DFT results

Task: estimate the r2SCAN ΔSCF on r2SCAN+rVV10 geometries result for a surface Hf atom (bonded to 6 O, and to N of the adsorbate; 1.4 Å below the adsorbate-free surface's top heavy atom) beside intact adsorbed HfCp(NMe2)3 on amorphous HfO2 with 6.7 OH per nm² (coverage 0.84 per nm²) (remark: its lab check passed, but had no case like this; one small patch, and a learned potential made the glass; its calibration, in a metal, may not carry over; at best metastable, as a reacted form is lower; a bond of the surface opens; less sure for a transition metal in a compound).
Answer: core-level Hf 4f7/2 binding energy (from the vacuum level of the adsorbate-free surface, calibrated to one measured line) 21.03 eV